Simulation summary

| Compound | Space group | Functional | Remark | ΔH_mix relative to Pd3Si4 (C2/m) and Ni3Si4 (C2/m) [meV atom⁻¹] |
|---|---|---|---|---|
| Ni2PdSi4 | Cm, monoclinic | LDA (VWN) | doubtful: it includes the strain energy of another functional's geometry | 38.93 |